PBEsol run on YAuCuSi2(100) slab (I-4m2), 10.1 Å film finished: work function = 4.26 eV
r²SCAN run on PdAgS4 (P2/c), (010) surface, 7.7 Å film finished: work function = 5.26 eV
HSE06 run on Mg8ScPt6 (R-3), (10-11) surface, 12.3 Å film finished: work function = 3.59 eV
r2SCAN+SOC run on AuAgIn4(101) slab (P4/mmm), 11.3 Å film finished: work function = 4.14 eV
r²SCAN run on ordered AlP0.5As0.5(11-20) slab (P-6m2), 7.3 Å film finished: work function = 5.77 eV
PBEsol run on CoGa3 (P42/mnm), (100) surface, 6.2 Å film finished: work function = 4.33 eV
HSE06 run on RbO2F2 (C2/m), (100) surface, 13.3 Å film finished: work function = 6.75 eV
r²SCAN run on YNb2B6, (10-10) film, about 14 Å thick ({11-20} on the underlying hexagonal axes), with V for the outermost Nb (remark: doubtful: this method may have relaxed the cell to another structure than the given one) finished: work function = 5.71 eV
r²SCAN run on HfFeGe(001) slab (I4/mmm), 6.6 Å film finished: work function = 3.41 eV
PBEsol run on PtAu5(010) slab (Cmmm), 11.9 Å film (remark: doubtful: the k-mesh, or the interpolation on it, may be too coarse) finished: work function = 5.34 eV
HSE03+SOC run on ReSeTe(001) slab (F-43m), 10.2 Å film finished: work function = 4.62 eV
HSE06 run on Zr3CoGe2 (Pnma), (001) surface, 15.6 Å film finished: work function = 4.09 eV
r2SCAN+D3(BJ)-ATM run on CsCl-type CaPd (Pm-3m), (110) surface, 14.7 Å film finished: work function = 3.10 eV
HSE06 run on Y2Sb(100) slab (P4/nmm), 8.8 Å film finished: work function = 3.23 eV
r²SCAN run on LaPtPdIn, (10-10) film, about 8 Å thick, with Lu for the outermost La finished: work function = 3.92 eV
rev-vdW-DF2 run on Sr4Au2N(100) slab (I4/mmm), 7.6 Å film finished: work function = 2.63 eV
PBEsol run on Ti2Ga3(100) slab (P4/m), 21.7 Å film finished: work function = 4.09 eV
HSE06 run on HfGaAl(100) slab (P4/nmm), 3.8 Å film finished: work function = 4.08 eV
PBEsol run on Au3ZnSn3(0001) slab (R-3), 11.5 Å film finished: work function = 4.47 eV
PBEsol run on IrCo6Ni5(001) slab (Immm), 15.7 Å film finished: work function = 4.84 eV
SCAN+rVV10 run on 4H-Ag (P63/mmc), (11-20) surface, 5.7 Å film (remark: doubtful) finished: work function = 4.23 eV; vs measured: Ag (fcc, Fm-3m): work function 4.31 eV (thermal work function)
r2SCAN+rVV10 run on TeSe2, Cl substitutional on Se (Cl(Se)) in a sheet, 1 in 24 (remark: doubtful) finished: work function = 4.73 eV
PBEsol run on Ca3Al2Si2(100) slab (Immm), 10.2 Å film finished: work function = 3.88 eV
PBEsol run on SrPdSb(100) slab (I41md), 11.2 Å film finished: work function = 3.50 eV
PBEsol run on PdGeBi (C2/m), (100) surface, 8.8 Å film finished: work function = 4.26 eV
rev-vdW-DF2 run on ScAg8Zn2, (110) film, about 8 Å thick (on the ordered crystal's own axes) finished: work function = 4.57 eV
PBEsol run on PtCu4(001) slab (I4/m), 7.4 Å film (remark: doubtful: the k-mesh, or the interpolation on it, may be too coarse) finished: work function = 4.91 eV
PBEsol run on ScGe, (001) film, about 10 Å thick finished: work function = 2.88 eV
HSE06 run on V5W4Ru, (101) film, about 9 Å thick ({510} on the underlying cubic axes) finished: work function = 3.83 eV
HISS+SOC run on In2Au2Sn(010) slab (P21/m), 9.4 Å film finished: work function = 4.53 eV
r²SCAN run on LiCo6Ge6 (P6/mmm), (10-11) surface, 3.7 Å film finished: work function = 4.71 eV
HSE06 run on YPd2Ga, (100) film, about 7 Å thick finished: work function = 4.27 eV